ωB97X-D3(BJ) run on gaseous Mo(OSi(OSiH3)3)Cl5 finished: dipole moment = 2.48 D
ωB97M-V without VV10//ωB97X-D3(BJ) run on gaseous SiCl3(OH), name: trichloro(hydroxy)silane finished: dipole moment = 1.56 D
PBE0-D3(BJ) run on gaseous La(OH)3 finished: dipole moment = 1.57 D, highest occupied molecular orbital eigenvalue, ε_HOMO = -7.85 eV, calculated HOMO–LUMO gap = 6.74 eV, zero point energy = 93.9 kJ/mol, standard absolute molar entropy, 298 K = 359 J/(mol K), harmonic wavenumber of the strongest infrared band = 518 1/cm
ωB97M-V without VV10//ωB97X-D3(BJ) run on gaseous AlOF, name: fluorooxoaluminium finished: dipole moment = 3.48 D
scalar-relativistic r2SCAN run on free pair of neutral cadmium and barium atoms, most stable electronic state found, plus sign indicates excess positive charge on the Ba side finished: μ(R = 0.35 Å) = 5.70 D, μ(R = 0.4 Å) = 5.09 D, μ(R = 0.45 Å) = 1.86 D, μ(R = 0.5 Å) = 1.30 D, μ(R = 0.6 Å) = -1.10 D, μ(R = 0.7 Å) = 2.63 D
ωB97M-V without VV10//ωB97X-D3(BJ) run on gaseous SiCpH, name: (cyclopentadienyl)hydridosilicon finished: dipole moment = 1.03 D
PBE0-D3(BJ) run on gaseous SnCl(OiPr)3 finished: dipole moment = 1.02 D, highest occupied molecular orbital eigenvalue, ε_HOMO = -7.89 eV, calculated HOMO–LUMO gap = 6.41 eV, zero point energy = 775.7 kJ/mol, standard absolute molar entropy, 298 K = 614 J/(mol K), harmonic wavenumber of the strongest infrared band = 995 1/cm
ωB97M-V without VV10//ωB97X-D3(BJ) run on gaseous SnCl2(NMe3), name: dichloro(trimethylamine)tin finished: dipole moment = 6.12 D
scalar-relativistic r2SCAN run on free pair of neutral sodium and barium atoms, most stable electronic state found, plus sign indicates excess positive charge on the Ba side finished: μ(R = 0.2 Å) = -0.97 D, μ(R = 0.25 Å) = -1.94 D, μ(R = 0.3 Å) = -0.98 D, μ(R = 0.35 Å) = -1.16 D, μ(R = 0.4 Å) = -1.94 D, μ(R = 0.45 Å) = -1.05 D
ωB97M-V without VV10//ωB97X-D3(BJ) run on gaseous BMe2, name: dimethylboron finished: dipole moment = 1.09 D
ωB97M-V without VV10//ωB97X-D3(BJ) run on gaseous BBr2, name: boron dibromide finished: dipole moment = 0.39 D
ωB97M-V without VV10//ωB97X-D3(BJ) run on gaseous VCp2, name: bis(cyclopentadienyl)vanadium finished: dipole moment = 0.00 D